Computed values

When Sr2RuNbO6 (C2/m) is calculated with DFT (PBEsol), the formation energy from the elements is -2.56 eV/atom. We ran DFT-LDA on ordered Zr0.25Hf0.75Si2 (C222) (remark: doubtful: it includes the strain energy of another functional's geometry) and found that its formation energy from the elements is -0.62 eV/atom.